## (2×2)-O/Ru(0001) (0.25 ML, hcp hollow), surface Ru atom (bonded to 9 Ru, and to Si of the adsorbate; 1.2 Å below the adsorbate-free surface's top heavy atom) beside intact adsorbed SiH2, areal coverage of 0.99 per square nanometer
r2SCAN+rVV10 results
remark: a bond of the surface opens
shortest bond length Ru-Ru: 2.55 Å
longest bond length Ru-Ru: 2.80 Å
bond length Ru-Si (to the adsorbate): 2.40 Å